First-principles data

| formula | symmetry | theory | remark | total-energy difference E − E(ordered P312) [meV per atom] |
|---|---|---|---|---|
| LaPtSbO<sub>6</sub> | P-31m, trigonal | AM05 | doubtful: it includes the strain energy of another functional's geometry | 48.39 |